Simulation summary

At the r²SCAN+rVV10 with HSE06 band edges level, Fm-3m LuN(100) on P63/mmc Al5C3N(0001) shows a valence offset (film less substrate) of -0.00235 eV and a conduction offset (film less substrate) of -1.24 eV.

According to r²SCAN, orthorhombic BaCuScS3 (Cmcm, No. 63) has a shear modulus of 39 GPa and a Young's modulus of 98 GPa.

At the r²SCAN+rVV10 with HSE06 band edges level, potassium nitrate (11-20) contacted by hafnium (0001) (remark: this method failed a lab check: a barrier's change between two metals on one substrate) shows an electron barrier of 0.562 eV and a hole barrier of 4.49 eV.

According to r²SCAN+rVV10 with HSE06 band edges, Ca3SnO (100) contacted by molybdenum phosphide (10-10) (remark: this method failed a lab check: a barrier's change between two metals on one substrate) has an electron barrier of 0.749 eV and a hole barrier of -0.509 eV.